Calculated properties

[r²SCAN+rVV10//rev-vdW-DF2] CH3CH(CH3)CH3 adsorbate on the aluminum-terminated (001) face of θ-CuAl2 (remark: the same calculation in rev-vdW-DF2 missed its lab check on binding energies): Gibbs adsorption energy within the harmonic approximation at 200 °C and 10 Pa = 0.75 eV, Gibbs adsorption energy within the harmonic approximation at 300 °C and 10 Pa = 0.96 eV, Gibbs adsorption energy within the harmonic approximation at 400 °C and 10 Pa = 1.17 eV
[HSE06 on r²SCAN geometries] a-GaZnO (Ga:Zn = 5:1), Ga atom (neighbours O at 1.84, 1.93, 2.10, 2.15 and 2.26 Å; H at 1.68 Å; nearest metal Ga at 2.93 Å; 1.68 Å from the defect) at interstitial H (charge -1; as H on metal; nearest metals Ga at 1.7 Å, Ga at 2.0 Å, Ga at 2.2 Å, Ga at 2.7 Å and Ga at 2.9 Å) (remark: such values missed their lab check; a learned potential made the glass; usually not the lowest form at this charge): NQCC C_Q for Ga-71 = -30.6 MHz, η (EFG) = 0.68
[DFT-r2SCAN] NiAl (Pm-3m), free-standing 0.85 nm diameter [111] nanowire, 24 atoms per repeat, as Al12Ni12: electronic density of states at the Fermi energy, N(E_F) = 0.487 states/(eV atom)
[rev-vdW-DF2] CCHCHO(ads) → CCHCO(ads) + H(ads) on the Ru(0001) surface: C–H distance in the transition state, breaking bond = 1.53 Å, magnitude of the imaginary frequency at the transition state in the rigid-slab approximation = 711 cm-1, net QTAIM charge on the adsorbate in the transition state = -1.04 e, ZPVE correction to the forward barrier height = -0.17 eV
[DFT-r2SCAN] a-In–Ga–Zn–O with cation ratio In:Ga:Zn = 1:3:6, O atom (bonded to 1 In, 1 Ga and 1 Zn; 2.85 Å from the defect) at an O vacancy holding one H (charge +1; as H on metal; the missing O was bonded to 1 Ga and 3 Zn; nearest metals Ga at 1.7 Å, Zn at 2.1 Å, Zn at 2.4 Å, Zn at 2.8 Å and Zn at 3.3 Å) (remark: not checked against measurements; a learned potential made the glass; without the cell's charged background, about 0.2 eV higher per unit of positive charge; with the core hole its sign may differ): O 1s binding energy shift in the initial-state approximation, relative to the O mean in the pristine film = 0.21 eV, O 1s binding energy shift in the initial-state approximation, relative to the same atom without the defect = -0.01 eV
[RPBE + harmonic transition-state theory on rescaled r²SCAN geometries and vibrations] tetragonal Al3Nb (No. 139), F diffusing interstitially, in the fastest direction, within the (001) plane, under 1 bar of F2, as if the solution stayed dilute and no compound formed (remark: not checked against measurements; a lower path may have been missed; the barrier differs much at the rougher settings that chose the path): log10 permeability in atoms/(m·s) at 400 °C = 17.1, log10 permeability in atoms/(m·s) at 800 °C = 17.6
[PBE0-D3(BJ)/SMD//B3LYP-D4 with 12 explicit outer waters] aqueous-phase deprotonation reaction [Ru(H2O)6]²⁺ → [Ru(OH)(H2O)5]⁺ + H⁺ (remark: the same calculation in ωB97M-V/SMD missed its lab check; the method's mean absolute error on like measurements is 2.2 log units; a structure keeps a stray imaginary mode): −log₁₀ K_a (T = 25 °C) = 6.8
[PBE0-D3(BJ)] gaseous WF5(NCO): molecular dipole = 1.56 D, energy of the highest occupied molecular orbital = -10.29 eV, theoretical E_gap (HOMO-LUMO) = 5.79 eV, ZPE = 67.8 kJ/mol, S⦵(298 K) = 411 J/(mol K), harmonic frequency of the strongest IR band = 2365 cm-1
[RPBE on r²SCAN geometries] tetragonal Si2W (No. 139), stacking fault on the (110) plane, with a shift of 1/4[1-11], under 2% tensile biaxial strain in the plane (remark: the same calculation in r2SCAN missed its lab check): fault energy per unit area = 364 mJ/m²
[binary-encounter-Bethe (BEB) theory on Hartree-Fock orbitals with an ωB97M-V threshold] gaseous SeHPh, name: hydrido(phenyl)selenium (remark: not checked against measurements): Maxwellian-averaged ionization rate coefficient at an electron temperature of 2 eV = 8e-16 m³/s, Maxwellian-averaged ionization rate coefficient at an electron temperature of 3 eV = 5.1e-15 m³/s, Maxwellian-averaged ionization rate coefficient at an electron temperature of 5 eV = 2.8e-14 m³/s, Maxwellian-averaged ionization rate coefficient at an electron temperature of 10 eV = 1.3e-13 m³/s
[ωB97M-V//ωB97X-D3(BJ)] gas-phase ligand exchange between MoO2Br2 and Si2H6 to form MoH(O)2Br and SiH3SiH2Br: Eckart transmission coefficient for the highest-energy transition state at 100 °C = 1, Eckart transmission coefficient for the highest-energy transition state at 200 °C = 1, Eckart transmission coefficient for the highest-energy transition state at 300 °C = 1, Eckart transmission coefficient for the highest-energy transition state at 400 °C = 1
[HSE06 ΔSCF on r²SCAN+rVV10 geometries] amorphous SiO2 with 4.1 OH groups/nm², C atom (in a molecule with no bond to the surface; bonded to 3 H and C) of intact adsorbed Si(nPr)Cl3, coverage 0.69 per nm² (remark: not checked against measurements; one small patch, and a learned potential made the glass; the surface is metastable, as it has a lower form): core-level C 1s binding-energy shift (relative to C bonded to 3 H and C in gaseous Si(nPr)Cl3) = -1.30 eV
[DFT-r2SCAN] a-InGaZnO4 model prepared by cooling at 3 K/ps, O atom (bonded to 3 In and 1 Zn at 2.05 to 2.23 Å), defect-free, quenched sample 4 (remark: such values missed their lab check; a learned potential made the glass): ¹⁷O C_Q = 2.20 MHz, η (EFG) = 0.43
[DFT-r2SCAN] β-Ga2O3 (C2/m), C on O's site next to N on O's site, charge +3, on the O site with 3 Ga at 1.84 to 1.94 Å, atom: N with 1 C at 1.29 Å and 2 Ga at 1.97 to 2.06 Å, part of the defect: QTAIM atomic charge of N in the ground state = -1.53 e
[harmonic transition-state theory on r²SCAN+rVV10//rev-vdW-DF2] transfer of the (CH3)3CN ligand from adsorbed Mo((CH3)3CN) to the Mo(110) surface, giving Mo* and (CH3)3CN* (remark: the same calculation in rev-vdW-DF2 missed its lab check on barriers; a bond is so stretched that an adsorbate may be little more than its pieces; a ligand is bound by another atom than usual; the saddle has no imaginary mode on a rigid slab; the barrier may be far too high, as the path may not begin at the reactant's lowest pose): log10(k_f/s⁻¹) at 200 °C = 6.8, log10(k_f/s⁻¹) at 300 °C = 7.8, log10(k_f/s⁻¹) at 400 °C = 8.5
[DFT-HSE06] 2H-MoS2 (P63/mmc), Si on Mo's site, with the pure elements as reservoirs (remark: a hybrid suits this metal reservoir poorly; not checked against measurements): E_form (E_F at midgap) = 3.90 eV, energetically most favorable charge state, Fermi level halfway between VBM and CBM = -1 e, formation energy at the VBM for charge state 0 = 4.33 eV, formation energy at the VBM for charge state -1 = 4.62 eV, formation energy at the VBM for charge state -2 = 5.41 eV